First-principles data

Formula & Symmetry & Method & Volume [Å³ per atom] \\
\hline
W2OsGa & P4/nmm & DFT (r2SCAN) & 15.0 \\